Calculated properties

monoclinic hafnium(IV) oxide, C at an interstitial site / r2SCAN with HSE06 band edges (remark: a lower state may be missing; a charge may not be stable) / ZPL for capture of a valence-band hole (initial charge state +1): 3.32 eV / relaxation energy E_rel (hole capture, initial charge +1): 1.50 eV / mean phonon energy ħω for hole capture at q = +1: 76 meV / lower limit of the Huang-Rhys parameter for hole capture at q = +1: 19.7 / classical hole capture barrier from the configuration coordinate diagram (initial charge +1): 0.55 eV / spectral width of the emission at T = 300 K (h⁺ capture, initial q = +1): 0.84 eV